crystal, symmetry, system, theory, remark, result
decomposition of surface-bound Rh(CH2CHCH2)(CO)2 to surface-bound Rh(CH2CCH2)(CO)2 and H on Si-terminated MnP-type RhSi(011) (b < a < c) bearing an I precoverage of 7.6 per nm², -, slab cell with a surface area of 1.58 nm², RPBE//rev-vdW-DF2, it binds differently on the clean surface, "change in apparent activation energy relative to the clean surface, both measured from the gas phase 2.91 eV"
aqueous reaction step SiF3(SiH(SiH3)2) + H2O2 → SiF3(OSiH(SiH3)2) + H2O, -, "undissociated solutes at 1 mol L⁻¹ in pure water, no explicit solvent molecules", PBE0-D3(BJ)/SMD//B3LYP-D4, checked against only a few measurements, free-energy change ΔG from reactants to products at 25 °C -487.4 kJ mol⁻¹
zinc-blende gallium(III) phosphide, -, "Ge_P defect, charge 0, spin 1/2, about C1 symmetry, nucleus: P with 4 Ga at 2.35 to 2.37 Å, 3.91 Å from the atom with the most spin", DD-PBE0 on HSE06 geometries, sensitive to the k-mesh, local spin population from Voronoi analysis 0.046 electrons
sapphire (aluminium oxide), -, "(F_O + Hf_Al) complex, charge +1, spin 1/2, about C1 symmetry, nucleus: O with 3 Al at 1.81 to 1.96 Å and 1 Hf at 2.12 Å, 2.12 Å from the atom with the most spin", HSE06, -, ¹⁷O isotropic hyperfine coupling constant -24.5 MHz; ¹⁷O dipolar hyperfine coupling T (A∥ = a_iso + 2T) -8.06 MHz; ¹⁷O quadrupolar coupling constant C_Q 2.37 MHz; EFG asymmetry (V_xx − V_yy)/V_zz 0.10; local spin population from Voronoi analysis 0.072 electrons; local s-channel spin population (PAW-sphere projection) 0.003 electrons
decomposition of adsorbed Si2Cl6 to adsorbed SiCl2SiCl3 and adsorbed Cl on silicon-terminated TaSi2(10-12) with 11.8 preadsorbed silicon atoms per square nanometer, -, slab cell with a surface area of 1.53 nm², harmonic transition-state theory on optB88-vdW//rev-vdW-DF2, "the same calculation in rev-vdW-DF2 missed its lab check on clean surfaces' barriers; may be too fast, as any rise to the separated fragments isn't counted", "lg(k_fwd/s⁻¹) at 200 °C 4.9; lg(k_fwd/s⁻¹) at 300 °C 6.2; lg(k_fwd/s⁻¹) at 400 °C 7.1; log10 γ at 300 °C, γ = reaction probability per gas-surface collision -3.6"
amorphous In-Zn oxide (In:Zn = 1:2), -, "O atom (bonded to 1 In and 3 Zn at 1.95 to 2.15 Å), defect-free, quenched sample 7", r²SCAN with semicore states, "such values missed their lab check; a learned potential made the glass; the sign means little, as η is near 1", NQCC C_Q for ¹⁷O 1.89 MHz
gas-phase ion-pair formation e⁻ + SiI(OMe)3 → SiI(OMe)2⁻ + OCH3⁺ (rearranged) + e⁻, -, -, CCSD(T)//ωB97X-D3(BJ), not checked against measurements, thermochemical reaction threshold ΔE(0 K) 9.94 eV
O-site vacancy in 1:3 In:Zn amorphous oxide (cation atomic ratio), -, -, HSE06 (relaxed in HSE06), a learned potential made the glass; not checked against measurements, "sample-to-sample standard deviation of the long-range migration barrier out of the deepest site, charge state +2 0.18 eV"
alpha-quartz GeO2, P3121, Sn on Ge's site, HSE06, -, "shortest Sn–O bond length, q = +2 1.89 Å; off-centre displacement of the Sn atom at charge +2 0.41 Å"
amorphous In-Ga-Zn oxide (In:Ga:Zn = 1:1:2), -, "Ga atom (bonded to 4 O; 2.84 Å from the defect) at an O vacancy with one H 4.3 Å away (charge -1; as H on metal; the missing O was bonded to 2 In and 2 Zn; the metals nearest to the vacant site are In at 1.7 Å, Zn at 1.9 Å, Zn at 2.0 Å, Zn at 2.6 Å and Zn at 3.3 Å)", r²SCAN, "not checked against measurements; a learned potential made the glass; it may ionize in a larger cell; metals trap two of the electrons, and in HSE06 such forms are almost never as stable as charge +1; includes a lasting rearrangement of the glass; without the cell's charged background, about 0.2 eV higher per unit of positive charge; with the core hole its sign may differ", "Ga 1s binding energy shift without final-state effects, relative to the Ga average in the defect-free film 0.14 eV; change in the atom's initial-state Ga 1s binding energy on introducing the defect 0.03 eV"
CH3CH(CH3)OH adsorbed on the Si/Ti-terminated Ti5Si3(0001) surface, -, -, detailed balance with unit sticking on r²SCAN+rVV10//rev-vdW-DF2, "the same calculation in rev-vdW-DF2 missed its lab check on binding energies; run without spin, with rev-vdW-DF2's change with spin added; the program warned about an electronic state", log10 of the thermal desorption rate constant k_des in s⁻¹ at 200 °C 3.2; log10 of the thermal desorption rate constant k_des in s⁻¹ at 300 °C 5.4; log10 of the thermal desorption rate constant k_des in s⁻¹ at 400 °C 7.0
gaseous AlF2Br, -, name: bromodifluoroaluminium, binary-encounter-Bethe (BEB) theory on Hartree-Fock orbitals with an ωB97M-V threshold, this method missed its lab check, peak value of the total electron ionisation cross-section Q_ion 7.48 Å²
amorphous Ga-Zn-O with Ga:Zn = 2:1, -, "Zn atom (with a share of the trapped electrons; neighbours O at 1.94, 2.12 and 2.13 Å; nearest metal Ga at 2.39 Å; 4.01 Å from the defect) at interstitial H (charge -1; as a hydroxyl; nearest metals Ga at 2.5 Å, Zn at 2.5 Å, Ga at 2.5 Å, Ga at 2.7 Å and Ga at 2.8 Å)", r²SCAN, a learned potential made the glass; metals trap two of the electrons, Δn_s in the atomic sphere relative to the same atom without the defect 0.11
single interstitial Sr atom in a-SiBCN:H with 8% H, -, E_F − E_VBM = E_g/2, DD-PBE0 on r²SCAN geometries, not checked against measurements; the glass is a bond-switching model; no lower charge was tried; the guest binds to a flaw of the glass in some cells, most stable charge state 0.00 e
"RuF5 on C2H5-covered, Al-terminated RuAl(100) (C2H5 coverage 4.7 nm⁻²)", -, slab cell with a surface area of 1.07 nm², r²SCAN+rVV10//rev-vdW-DF2, "the same calculation in rev-vdW-DF2 missed its lab check on clean surfaces; the layer rearranges into a higher form than its reference, and a lower one may exist; it may split as it lands", adsorption energy (negative values indicate binding) -8.20 eV; change in E_ads with respect to the pristine surface (positive = less strongly bound) 1.01 eV
"MgZnO2 in space group Pmc2₁ with 3.12% Ga substitution on the Mg sublattice, 6.6×10²⁰ cm⁻³", -, "chemically ordered alloy, periodic neutral impurities, r2SCAN lattice of the undoped host, spin-orbit coupling neglected", TASK on r²SCAN geometries, not checked against measurements, free electrons per dopant 1
amorphous phase of In-Ga-Zn-O with 4:1:1 cation stoichiometry, -, "Zn atom (bonded to 4 O; to 5 O without the defect; 2.50 Å from the defect) at an O vacancy (charge 0; the missing O was bonded to 3 In and 2 Zn; nearest metals In at 1.5 Å, In at 2.3 Å, In at 2.4 Å, Zn at 2.4 Å and Zn at 2.5 Å)", r²SCAN, such values missed their lab check; a learned potential made the glass, ⁶⁷Zn NQCC (C_Q) 16.1 MHz; electric-field-gradient (EFG) asymmetry η 0.39
wurtzite aluminium nitride, P6_3mc, "(Li_Al + Ti_Al) complex, charge +1, spin 1, about C1 symmetry, nucleus: Al with 4 N at 1.87 to 1.89 Å, 4.61 Å from the atom with the most spin", PBEsol on HSE06 geometries, the ground state is unsure, ²⁷Al C_Q -3.56 MHz; local spin population from Voronoi analysis 0.001 electrons
gaseous TeCl(OEt), -, name: chloro(ethoxo)tellurium, binary-encounter-Bethe (BEB) theory on G0W0 levels//ωB97X-D3(BJ), this method missed its lab check, peak value of the total electron ionisation cross-section Q_ion 16.1 Å²
amorphous InGaZnO4 surface with OH at an areal density of 6.9 nm⁻², -, "surface Zn atom (bonded to 3 O, and to N of the adsorbate; 1.0 Å below the adsorbate-free surface's top heavy atom) beside intact adsorbed (3-dimethylaminopropyl)dimethylindium, adsorbed at a surface density of 0.86 × 10¹⁴ per cm²", r²SCAN on r²SCAN+rVV10 geometries, "one small patch, and a learned potential made the glass; the surface is metastable, as it has a lower form; partly dissociated, with a bond stretched by over 18%; a bond of the surface opens", "ground-state QTAIM charge of Zn 1.29 e; QTAIM charge of Zn in the presence of the core hole, including the hole's charge 1.87 e"
SiHCH3 adsorbed on Ni/Si-terminated NiSi(010) (axes b < a < c), -, -, r²SCAN+rVV10//rev-vdW-DF2, "the same calculation in rev-vdW-DF2 missed its lab check; some starts fell apart, so it may be short-lived", E_f [CH4(g)/SiH4(g)/H2(g) reference] -1.24 eV
Sn-N bond breaking by aqueous HCl etchant on surface-oxidized Sn nitride (surface cluster model SnF3-NHSn(OH)3), -, "1 M pre-complexed etchant, +3 explicit H2O, new metal-ligand bond forms first", ωB97M-V/C-PCM//B3LYP-D4, "this method missed its lab check; includes the metal's uptake of water; the metal may hold too few waters; forms with a further bridge, which can be much lower, were left out", "Gibbs free energy of the reactant complex relative to the separated reactants at 25 °C -166.9 kJ mol⁻¹; ΔG‡(TS1) vs. separated reactants (Sn–Cl formation, 25 °C) -132.3 kJ mol⁻¹; Gibbs free energy change from the separated reactants to the bond-intact intermediate bearing a new non-water ligand on the metal center at 25 °C -229.0 kJ mol⁻¹; ΔG of the product complex vs. separated reactants (25 °C) -227.9 kJ mol⁻¹"
SnO2 (P42/mnm) doped on the O site at an atomic ratio I/(I + O) = 1.04% (5.7×10²⁰ cm⁻³), -, "supercell with periodic neutral dopants, lattice constants from r2SCAN for the undoped host, m site, no spin-orbit", LAK on r²SCAN geometries, "the same calculation in HSE06 missed its lab check; another form is close in energy, and other methods may prefer it", "calculated host band gap change from the same number of free electrons alone (jellium countercharge, no dopant atoms) -0.001 eV; absorption-edge blueshift for the pristine host with as many added electrons and a uniform compensating background 0.991 eV; conductivity effective mass of the undoped host with an equal electron concentration in jellium 0.350 m_0; unscreened plasma frequency of the undoped host with the same number of electrons in a jellium background 1.50 eV"
fcc elemental silver, -, "substitutional vanadium dopant adjacent to an Ag vacancy, in the lowest-lying minimum on its diffusion path", RPBE, a rival form or path lies close; the same calculation in PBEsol missed its lab check, lowest principal elastic dipole moment (positive sign: defect expands the lattice) -2.8 eV; intermediate principal elastic dipole component (sign convention: positive = expansive) -2.7 eV; largest eigenvalue of the defect force-dipole tensor (positive when the defect expands the lattice) -2.7 eV